Computed values

## amorphous InGaZnO4 of low density (5.24 g/cm³), Zn atom (bonded to 4 O; 3.09 Å from the defect) at an O vacancy holding one H (charge +1; as H on metal; the missing O was bonded to 2 Ga and 1 Zn; nearest metals Ga at 1.8 Å, Zn at 2.0 Å, Ga at 2.7 Å, Zn at 3.1 Å and Zn at 3.6 Å)
DFT (r2SCAN) results
remark: not checked against measurements; a learned potential made the glass; without the cell's charged background, about 0.2 eV higher per unit of positive charge; with the core hole its sign may differ
initial-state Zn 1s binding-energy shift (relative to its element's mean in the defect-free film): 0.38 eV
initial-state Zn 1s binding-energy shift (relative to the same atom without the defect): 0.21 eV